Simulation summary

Crystal, System, Theory, Remark, E_opt(+2 → +1) above EV of 4H-SiC [eV], Energy gained by relaxing the defect in charge state +1 from the geometry of charge state +2 [eV], Mass-weighted distortion ΔQ (+2/+1) [amu^½ Å]
hydrogen interstitial near the interface of nitrided SiO2 on polar 4H-SiC surfaces, "1.1 Å into the amorphous SiO2 from interface 1, the Si face, (0001), of 4H-SiC against nitrided SiO2, bonded to 1 C at charge +2, bonded to 1 Si at charge -1", HSE06, one site in one model; one charge is only metastable; includes a wider rearrangement of the stack; this method missed its lab check; includes rebonding, 1.60, 1.86, 6.1